ordered Ge0.75Si0.25O2 (No. 5), +1% uniaxial strain along [100] by PBE (remark: doubtful) → orientationally averaged effective hole mass (harmonic average) 2.916 mₑ
β-Sn3N4 (P63/m) by GLLB-SC (remark: doubtful) → orientationally averaged effective hole mass (harmonic average) 2.529 mₑ
vanadium rhenium sulfide (VReS4), 2D form, +2% biaxial strain in its plane by BLYP → orientationally averaged effective hole mass (harmonic average) 1.884 mₑ
tetragonal potassium hexachlorostannate, +1.5% uniaxial strain along [001] by LDA (remark: doubtful) → orientationally averaged effective hole mass (harmonic average) 2.068 mₑ
cadmium zinc selenide (Cd2ZnSe3) (No. 119), +2% biaxial strain in the (001) plane by PBE → orientationally averaged effective hole mass (harmonic average) 0.164 mₑ, strain energy 3.034 meV per atom, average in-plane stress (σ_xx + σ_yy)/2 (tensile > 0) 0.942 GPa
silver tellurite (Ag2TeO3) (No. 12), -2% uniaxial strain along [100] by PBEsol (remark: doubtful) → orientationally averaged effective hole mass (harmonic average) 1.089 mₑ
zirconium tin carbide (ZrSn3C4) (No. 215) by r²SCAN → orientationally averaged effective hole mass (harmonic average) 0.730 mₑ
moschelite (mercurous iodide), -0.75% uniaxial strain along [100] by LAK (remark: doubtful) → orientationally averaged effective hole mass (harmonic average) 0.603 mₑ
titanium tin sulfide (TiSnS4) (No. 156) by LDA (remark: doubtful: the gap is so narrow that the bands may be inverted) → orientationally averaged effective hole mass (harmonic average) 0.715 mₑ
lithium tantalum niobium oxide (Li2TaNbO6) (No. 146) by PBEsol → orientationally averaged effective hole mass (harmonic average) 2.086 mₑ
CsCl-type thallium iodide by PBE → orientationally averaged effective hole mass (harmonic average) 0.610 mₑ, Voigt–Reuss–Hill shear modulus 6.63 GPa, VRH-averaged elastic modulus E 17.59 GPa, elastic modulus C11 31.91 GPa, elastic modulus C12 9.33 GPa
sodium calcium niobium oxide (NaCa2Nb3O10) (No. 123) by PW91 (remark: doubtful) → orientationally averaged effective hole mass (harmonic average) 2.401 mₑ